Simulation summary

At the GLLB-SC level, RbAuBr4 (space group P21/c, monoclinic) shows a calculated band gap Eg of 2.8 eV.
According to DFT-HSE06, HfTi2Cu3Ga3 (space group Amm2, orthorhombic) has a calculated band gap Eg of 0.0 eV.
According to HISS, a Ba2Cd(110) slab (space group I4/mmm, tetragonal) (14.8 Å slab) has a calculated band gap Eg of 0.0 eV.
At the HISS level, a Nb4SbSe8(001) slab (space group F-43m, cubic) (5.3 Å slab) shows a calculated band gap Eg of 0.0 eV.
According to DFT-HSE06, a Ta3B2(101) slab (space group P4/mbm, tetragonal) (5.8 Å slab) has a calculated band gap Eg of 0.0 eV.
At the DFT-PBEsol level, an ordered Cd0.25Zn0.75Te(010) slab (space group Cm, monoclinic) (6.5 Å slab) shows a calculated band gap Eg of 1.5 eV.
At the HSE12s level, double perovskite Y2CoMnO6 shows a calculated band gap Eg of 2.9 eV.
At the DFT-PBEsol level, Ni2AlB2 (space group P2/m) shows a calculated band gap Eg of 0.0 eV.
According to HSE12, a Cd3Zn3S4Se2(100) slab (space group C2, monoclinic) (12.1 Å slab) has a calculated band gap Eg of 3.0 eV.
At the HISS level, a ScCoC2(100) slab (space group P4/nmm, tetragonal) (11.6 Å slab) shows a calculated band gap Eg of 0.0 eV.
According to DFT-HSE06, ordered Na0.625Li0.375 (space group Im-3m, cubic) has a calculated band gap Eg of 0.0 eV.
According to DFT-HSE06, Zr2CoNi2PdGe3 (space group Amm2, orthorhombic) has a calculated band gap Eg of 0.0 eV.
According to DD-RSH-CAM, MgTe (space group Cmc21, orthorhombic) has a calculated band gap Eg of 3.7 eV. In the lab, MgTe (phase not stated) shows a band gap of 3.6 eV.
According to DFT (LDA), Cs2PtF4Cl2 (space group I4/mmm, tetragonal) has a calculated band gap Eg of 2.0 eV.
At the HSE12s level, ordered MnSi0.5Ge1.5 (space group Amm2, orthorhombic) (remark: not the ground state) shows a calculated band gap Eg of 0.0 eV.
According to DFT-HSE06, a SrInClBr2(010) slab (space group P21/m, monoclinic) (9.4 Å slab) has a calculated band gap Eg of 4.3 eV.
At the DFT-HSE06 level, a (010) film of Ga2PSb (about 7 Å thick ({11-20} on the underlying hexagonal axes), with In for the outermost Ga) shows a calculated band gap Eg of 0.0 eV.
According to DFT-HSE06, Y3ZnGa3Ge2 (space group P-62m, hexagonal) has a calculated band gap Eg of 0.0 eV.
At the DFT-HSE06 level, a LaPd2Ga(11-20) slab (space group R-3m, rhombohedral) (13.1 Å slab) shows a calculated band gap Eg of 0.0 eV.
According to HISS, La2GeI2 (space group P-3m1, trigonal) has a calculated band gap Eg of 0.8 eV.
At the HSE12s+SOC level, an Au3GaSn(010) slab (space group P21/m, monoclinic) (6.3 Å slab) shows a calculated band gap Eg of 0.0 eV.
At the rev-vdW-DF2 level, a BaAgAsTe3(110) slab (space group P21/m, monoclinic) (3.9 Å slab) shows a calculated band gap Eg of 1.1 eV.
At the HISS level, a V4N3(100) slab (space group I4/mmm, tetragonal) (8.1 Å slab) shows a calculated band gap Eg of 0.0 eV.
According to HISS, a CuGaSn(10-11) slab (space group R-3m, rhombohedral) (11.0 Å slab) has a calculated band gap Eg of 0.0 eV.